According to r²SCAN, Zr$_{26}$AuP$_{27}$ (Fm-3m, no. 225) has a theoretical density of 5.64 g/cm^3, an E$_{hull}$ (compound itself excluded from the hull) of 69 meV per atom, a cohesive energy (E$_{coh}$) of 5.93 eV atom⁻¹ and a DOS at the Fermi level of 0.43 per eV per atom.
At the GGA-PBEsol level, ScZr$_{3}$N (Pm-3m, no. 221) shows a theoretical density of 6.00 g/cm^3, an E$_{hull}$ (compound itself excluded from the hull) of 63 meV per atom and a DOS at the Fermi level of 0.94 per eV per atom.
At the r2SCAN+rVV10 level, Mg$_{2}$CdSe$_{3}$ (P6$_{3}$mc, no. 186) shows a theoretical density of 4.10 g/cm^3 and a cohesive energy (E$_{coh}$) of 3.39 eV atom⁻¹.
According to r²SCAN, Ta$_{12}$V$_{36}$BeC$_{12}$ (Pm, no. 6) (spin-unpolarized) has a theoretical density of 9.35 g/cm^3, a cohesive energy (E$_{coh}$) of 6.23 eV atom⁻¹ and a DOS at the Fermi level of 0.549 per eV per atom.
According to r²SCAN, TiNbCu2 (P4/nmm) has a theoretical density of 7.64 g/cm^3, a cohesive energy (E$_{coh}$) of 4.74 eV atom⁻¹ and a DOS at the Fermi level of 0.625 per eV per atom.
At the r²SCAN level, KBi$_{2}$CuS$_{4}$ (Cmc2$_{1}$, no. 36) shows a theoretical density of 5.41 g/cm^3, an E$_{hull}$ (compound itself excluded from the hull) of 1 meV per atom and a cohesive energy (E$_{coh}$) of 3.29 eV atom⁻¹.
According to r2SCAN+D4, BiSb$_{3}$Te$_{6}$ (R-3m, no. 166) has a theoretical density of 6.60 g/cm^3 and an E$_{hull}$ (compound itself excluded from the hull) of -4 meV per atom.
At the r2SCAN+rVV10 level, brownmillerite Sr$_{2}$In$_{2}$O$_{5}$ (Ima2, no. 46) shows a theoretical density of 5.80 g/cm^3, an E$_{hull}$ (compound itself excluded from the hull) of 61 meV per atom and a cohesive energy (E$_{coh}$) of 5.02 eV atom⁻¹.